Simulation summary

* CoTl4Br6 (Cc, #9): r2SCAN+U+rVV10 E_VBM − E_VBM(opposite spin) 0.02 eV, absolute difference between majority- and minority-spin CBM energies 0.77 eV
* Pd4As (P-421c, #114): r2SCAN ratio of absorption cross-section to particle volume for a small sphere suspended in water at wavelengths of 400 to 700 nm 20 μm²/μm³, ratio of absorption cross-section to particle volume for a small sphere suspended in water at wavelengths of 700 to 1350 nm 4.5 μm²/μm³
* MgAgAu2 (Pmmn): r2SCAN lightness (L*) 94, redness (a*) -1, color parameter b* 7, chroma in the CIE L*a*b* colour space 7
* V6Cr2Ga (C2/m): r2SCAN vanadium 3d occupation number per atom 3.9, occupied V 3d band center relative to the Fermi level -1.55 eV, chromium 3d occupation number per atom 5.2, occupied Cr 3d band center relative to the Fermi level -1.82 eV, gallium 4s occupation number per atom 1.2, occupied Ga 4s band center relative to the Fermi level -7.30 eV
* ZnNi2Nb2 (P4/mbm, #127): r2SCAN theoretical electronic band gap 0.0 eV
* Li2SrNpCl8 (P2/m): r2SCAN+U average Bader volume per Li atom 4.0 Å³, average Bader volume per Sr atom 19.4 Å³, average Bader volume per Np atom 18.5 Å³, average Bader volume per Cl atom 35.1 Å³
* Ga2RuSc (Fm-3m, #225): r2SCAN ε_2 at 3 eV excluding the intraband (Drude) term 9.6, ε_2 at 5 eV excluding the intraband (Drude) term 14
* Pd3As (I-4, #82): r2SCAN unscreened plasma frequency 2.62 eV, RMS Fermi velocity 3.27 ×10⁵ m/s, figure of merit ρ_0λ 25.1 ×10⁻¹⁶ Ω m², lowest plasma frequency ω_p 2.19 eV, largest principal value of ω_p 3.32 eV, resistivity–mean free path product along the best axis 16.3 ×10⁻¹⁶ Ω m²
* In2Pd2Sr (Pnma, #62): r2SCAN d_NN(Pd–In) 2.66 Å, d_NN(Sr–Pd) 3.08 Å
* Sr2Ga2Al (C2/m): r2SCAN atomic volume 27 Å³/atom
* SrSn(PO4)2 (C2/c): r2SCAN first-order pressure coefficient of the electronic gap 59.3 meV/GPa, theoretical derivative of the band gap with respect to ln V -3.97 eV, theoretical V(∂E_g^dir/∂V) -3.89 eV, hydrostatic bulk modulus 66.9 GPa
* SnBa2Te4 (P21/c, #14): r2SCAN+SOC electronic band gap at the r2SCAN+SOC level 0.96 eV
* Ta2Sr3O7 (I4/mmm, #139): r2SCAN ratio of absorption cross-section to particle volume for a small sphere suspended in water at wavelengths of 400 to 700 nm 23 μm²/μm³, ratio of absorption cross-section to particle volume for a small sphere suspended in water at wavelengths of 700 to 1350 nm 30 μm²/μm³
* ZnNaF4 (P21/c, #14): r2SCAN energy above the ground-state hull 19 meV atom⁻¹, crystal binding energy relative to isolated atoms 3.31 eV per atom, calculated density 3.62 g/cm^3
* PdPtSb (P4/nmm): r2SCAN atomic volume 18 Å³/atom
* C32H30O8S2 (P-1): HSE06 theoretical direct gap E_g^dir 1.15 eV, theoretical energy gap including spin-orbit interaction 1.15 eV
* NaTbF4 (I41/amd): r2SCAN shifted to the HSE06 gap n_⊥c (λ = 589 nm) 1.47, refractive index n in the crystallographic c direction at λ = 589 nm 1.48 [observed: NaTbF4 (hexagonal, P-6): refractive index = 1.486 (in the basal plane), refractive index = 1.506 (along c)]
* Mo2LuCsO8 (P-3m1, #164): r2SCAN main component V_zz of the EFG tensor at Cs -4.58 ×10²¹ V/m², EFG asymmetry (Cs) 0.00, magnitude of the Cs quadrupole coupling constant 0.380 MHz, max. NQR freq. (Cs) 0.081 MHz, main component V_zz of the EFG tensor at Lu -5.59 ×10²¹ V/m², EFG asymmetry (Lu) 0.00
* C19H11NO2RuS (P-1, #2): r2SCAN+rVV10 energy separation between the two highest valence bands 0.35 eV
* Ta2V4Ge3N3 (C2/c): r2SCAN atomic volume 12 Å³/atom
* ScSr3P3 (Pnma, #62): r2SCAN+rVV10 conduction-band density-of-states effective mass 2.1 m_e, effective density of states in the conduction band at room temperature 7.8e+19 per cm³, gap to the next-higher conduction band 0.00 eV, hole effective mass m_p* 2.9 m_e, DOS effective mass m*_DOS (holes) 5.6 m_e, effective density of states in the valence band at room temperature 3.3e+20 per cm³
* V2NiSe6 (C2/m, #12): r2SCAN+rVV10 net magnetization 0.0 μB/atom
* ScZrAl2 (Cmmm): r2SCAN spectral width of the hyperbolic regime 0.00 eV, ⟨ε_2^inter⟩ (800–2500 nm) 32
* Ga3La2Si (Fmmm, #69): r2SCAN average Bader volume per La atom 23.9 Å³, average Bader volume per Ga atom 22.3 Å³, average Bader volume per Si atom 24.2 Å³
* TiP4O12 (C2/c, #15): r2SCAN electron m* (∥ c) 5.7 m_e
* SbAs3 (R-3m, #166): r2SCAN+rVV10 11 component of the elastic stiffness tensor in Voigt notation 100 GPa, 12 component of the elastic stiffness tensor in Voigt notation 25.5 GPa, 13 component of the elastic stiffness tensor in Voigt notation 33.7 GPa, 33 component of the elastic stiffness tensor in Voigt notation 31.9 GPa, 44 component of the elastic stiffness tensor in Voigt notation 33.5 GPa, 14 component of the elastic stiffness tensor in Voigt notation 21.7 GPa
* NbF5 (Pmc21): r2SCAN+rVV10 d_NN(Nb–F) 1.83 Å
* CuRbCsBr4 (P21/m, #11): r2SCAN+rVV10 atomic volume 34 Å³/atom
* Cd2Rb2Po2S (C2/m, #12): r2SCAN shifted to the HSE06 gap+SOC zero-frequency electronic refractive index 2.59, high-frequency dielectric constant 6.73, optical constant n at 589 nm 2.91, double refraction at long wavelengths 0.252, Δn at 589 nm 0.416, E_onset (direct absorption, α = 1/μm) 1.29 eV
* Fe3CrSc2 (P63/mmc, #194): r2SCAN+SOC spin part of the magnetisation 0.36 T
* CdSnSbAs (R3m): HSE06 theoretical electronic band gap 0.0 eV
* P4N4F8 (P21/c): r2SCAN+rVV10 energy separation between the two highest valence bands 0.00 eV